* C₂H₅ adsorbed on Ru(0001) precovered with 3.1 Me-amd per nm², 1.59 nm² cell, Me-amd: N,N'-dimethylacetamidinate: RPBE//rev-vdW-DF2 (remark: the same calculation in rev-vdW-DF2 missed its lab check on clean surfaces; the clean surface's cell may differ in width) change in adsorbate binding energy from the clean surface (positive = weakened, negative = strengthened) 1.27 eV
* hydroxylated monoclinic HfO₂(001), with 7.6 bridging OH per nm², reaction O-H* + O-TiCl3* → (O)2TiCl2* + HCl (later ligand exchange; following O-H* + TiCl4 → O-TiCl3* + HCl; the grafted Ti is bonded to two O and one OH of the surface), computational cell spanning 1.06 nm^2: r2SCAN+rVV10 (remark: this method missed its lab check on barriers; no saddle was found) reaction barrier 2.18 eV
* a-InZnO (In:Zn = 5:1), In atom (bonded to 5 O; 3.70 Å from the defect) at an O vacancy (charge +2; the missing O was bonded to 3 In; nearest metals In at 1.9 Å, In at 2.0 Å, In at 2.2 Å, In at 3.7 Å and In at 3.9 Å): LAK on r2SCAN geometries (remark: such values missed their lab check, which had only other elements; a learned potential made the glass) ¹¹⁵In quadrupolar coupling constant C_Q -161 MHz
* Al2SbAs in P-4m2, K on Al's site, an ordered alloy, with the pure elements as reservoirs: r2SCAN+rVV10 with HSE06 band edges (remark: not converged with the cell's size; not checked against measurements) formation energy with the Fermi level at midgap 2.67 eV, most stable charge state with the Fermi level at midgap 0.00 e
* second intermediate in the aqueous cleavage of the B-O bond of BF2-OSi(OH)3 (a cluster model of borosilicate glass) by H3PO4 with H3O⁺, 3 further explicit waters, etchant at 1 mol/L, its parts already together, associative path; at this point: adduct: B3LYP-D4/C-PCM B–O(leaving group) distance 1.554 Å
* reaction Ti(CH3)2Cp2* + H* → Ti(CH3)Cp2* + CH4* on Si-terminated TiSi(210) (axes b < c < a): harmonic transition-state theory on RPBE//rev-vdW-DF2 lg(kf/s⁻¹) at 200 °C, site-normalised, unit coverages 5.3, lg(kf/s⁻¹) at 300 °C, site-normalised, unit coverages 6.8, lg(kf/s⁻¹) at 400 °C, site-normalised, unit coverages 7.8, log10 of the reverse reaction rate per site in s⁻¹ at unit coverages and 300 °C 1.3
* HfSiO4 in I41/amd, Br migration by the interstitial mechanism, path: the lowest for long-range travel along one line, charge +1: PBEsol (remark: a rival form or path lies close; not checked against measurements) ΔP_min, lowest principal value of the transition-state elastic dipole tensor less the orientational average of the ground-state one (P > 0 for expansion) -6.3 eV, intermediate principal value of the saddle-point elastic dipole tensor relative to the orientation-averaged ground state (positive = expansive) 0.0 eV, largest principal value of the saddle-point elastic dipole tensor relative to the orientationally averaged ground-state dipole tensor (positive for lattice expansion) 18.2 eV
* vacant O site in amorphous In–Ga–Zn oxide (In:Ga:Zn = 1:2:1), sample size 31 (sites that can act as electron traps), Fermi level at EC: HSE06 (relaxed in HSE06) (remark: a learned potential made the glass; not checked against measurements) proportion of sites with a stable charge of 0 61 %, proportion of sites with a stable charge of +2 39 %
* HfN in Fm-3m: PBEsol on rescaled r2SCAN geometries (remark: not checked against measurements) bulk ballistic conductance per unit area along [100] at 300 K 1.08 ×10¹⁵ S/m²
* N adatom on Rh(111) precovered with 9.9 CO per nm², periodic surface cell of 1.01 square nanometres: optB88-vdW//rev-vdW-DF2 (remark: the same calculation in rev-vdW-DF2 missed its lab check on clean surfaces) formation energy ΔEf with respect to gaseous NH₃ and H₂ 1.01 eV, change in adsorbate binding energy from the clean surface (positive = weakened, negative = strengthened) 0.65 eV
* alpha-quartz SiO2 in P3221, vacancy of Si next to interstitial H, net spin 1 μB at charge -2 and 0 μB at charge -3, in a metastable form at charge -3: DD-r2SCAN (remark: one charge is never the lowest (negative U); an unsure charge correction; one vibration describes it poorly; such values missed their lab check) Huang-Rhys parameter for charge state -2, from the relaxed geometry of charge state -3 40, effective vibrational quantum ħΩ at charge -2 along the generalized coordinate Q between charge states -2 and -3 43 meV, Huang-Rhys parameter for charge state -3, from the relaxed geometry of charge state -2 110, effective vibrational quantum ħΩ at charge -3 along the generalized coordinate Q between charge states -2 and -3 22 meV
* elementary step Si₂Cl₆* → 2 SiCl₃* on a Mo₃Si(110) slab with Si termination and 3.0 PF₃/nm² precoverage, periodic surface cell of 1.35 square nanometres: optB88-vdW//rev-vdW-DF2 (remark: the same calculation in rev-vdW-DF2 missed its lab check on clean surfaces' barriers; the layer rearranges into a higher form than its reference, and a lower one may exist; only an estimate, as no saddle converged) activation barrier relative to the adsorbed reactant 0.69 eV